r²SCAN predicts that Ga1 In1 S1 Te2 (Cc) (-1% equibiaxial strain in (001)) has a longest distance from Te to its first shell of neighbours of 2.852 Å and a strain normal to the (001) plane of 0.322 %.
r²SCAN+D3(BJ) gives I1 Se1 Y1 (Pmmn) (-3% equibiaxial strain in (001)) a volume of 34.8 Å³ per atom.
GGA-PBEsol predicts that Co1 Mg5 (P4/mmm) has a phonon-limited resistivity at 300 K of 6.9 μΩ cm.
PBEsol+DMFT predicts that Hf2TiAu9 (P-3m1) has a largest lasting moment of a d shell in the paramagnet of 1.380 μB, a largest instantaneous moment of a d shell of 1.997 μB and a mass enhancement of the quasiparticles of 1.566.
r²SCAN+rVV10 gives Cl5 F1 O2 W2 (C2/m) a density of states within about 0.4 eV of the Fermi level of 0.617 states/eV per atom and a highest zone-centre vibration of the computed cell of 824.8 cm⁻¹.
optB86b-vdW predicts that TaNb3AsBi3 (Pmm2) (-1.2% uniaxial strain along [010]) has a density of states within about 0.2 eV of the Fermi level of 0.292 states/eV per atom.
GGA-PBEsol gives Bi1 In1 O2 Y6 (Fm$\bar{3}$m) ([110] axis strained uniaxially by +1%) a volume of 21.3 Å³ per atom.
r²SCAN-L gives Al1 As5 Ga1 In2 Sb1 (Cm) a hole mass (harmonic mean over directions) of 0.532 m_e.